Simulation summary

As measured, unstrained SnBr2 (Pnma) has a density of 4.923 g/cm³.
Task: estimate the r2SCAN+rVV10 result for SnBr2 in C2/m (-0.75% uniaxial strain along [100]).
Answer: unit-cell edge length a 13.05 Å, length of lattice vector b 4.266 Å, lattice parameter c 10.07 Å, mass density 4.950 g/cm³, ⟨dNN⟩ 2.887 Å and minimum distance from Sn to its nearest neighbors 2.801 Å

Q: What does DFT-r2SCAN give for HfAgZn in P4/nmm?
A: The unit-cell edge length a is 3.148 Å, the lattice parameter c is 10.75 Å, the mass density is 10.96 g/cm³ and the ⟨dNN⟩ is 2.761 Å.

Q: What does HSE06+D3 give for Hf2SnS6 in P-3m1 (external pressure of 1 GPa)?
A: The unit-cell edge length a is 3.611 Å, the lattice parameter c is 17.57 Å, the mass density is 5.593 g/cm³, the ⟨dNN⟩ is 2.534 Å, the minimum distance from S to its nearest neighbors is 2.529 Å and the longest S bond length in the first coordination shell is 2.544 Å.

In the lab, WGe2 (MoSi2 type, I4/mmm) shows a = 3.32, c = 8.192 Å (Ge-rich limit of homogeneity range, quenched from 77 kbar synthesis, X-ray powder diffraction). In the lab, unstrained WGe2 (MoSi2 type, I4/mmm) shows a density of 12.1 g/cm³ (X-ray density, Ge-rich limit of homogeneity range, X-ray powder diffraction).
Q: What does DFT-r2SCAN give for WGe2 in I4/mmm (+0.5% axial strain in the [110] direction)?
A: The unit-cell edge length a is 3.331 Å, the lattice parameter c is 8.172 Å, the mass density is 12.06 g/cm³, the ⟨dNN⟩ is 2.668 Å, the minimum distance from W to its nearest neighbors is 2.697 Å and the longest W bond length in the first coordination shell is 2.760 Å.

Task: estimate the DFT-PBEsol result for ordered Fe2Sb0.5As0.5 in Imma.
Answer: unit-cell edge length a 5.351 Å, length of lattice vector b 5.368 Å, lattice parameter c 11.62 Å, mass density 8.358 g/cm³, ⟨dNN⟩ 2.456 Å and average distance between Sb and its 9 nearest neighbours 2.635 Å

Experiment gives unstrained Al2CO (wurtzite type, P63mc) a density of 3.09 g/cm³ (X-ray density, x-ray diffraction).
Task: estimate the DFT-r2SCAN result for Al2CO in R-3m (+1.5% biaxial strain in the (10-10) plane).
Answer: unit-cell edge length a 3.055 Å, lattice parameter c 29.65 Å, mass density 3.370 g/cm³, ⟨dNN⟩ 1.958 Å, minimum distance from Al to its nearest neighbors 1.915 Å and longest Al bond length in the first coordination shell 2.224 Å

Q: What does DFT-r2SCAN give for Cs2KNaOI2 in Immm?
A: The unit-cell edge length a is 4.844 Å, the length of lattice vector b is 5.795 Å, the lattice parameter c is 18.99 Å, the mass density is 3.724 g/cm³, the ⟨dNN⟩ is 2.917 Å and the minimum distance from O to its nearest neighbors is 2.422 Å.

Task: estimate the DFT-HSE06 result for Na2AuCoO4 in Cm (-0.75% biaxial strain in the (100) plane).
Answer: unit-cell edge length a 5.648 Å, length of lattice vector b 3.647 Å, lattice parameter c 10.99 Å, mass density 5.368 g/cm³, ⟨dNN⟩ 1.972 Å and minimum distance from Na to its nearest neighbors 2.300 Å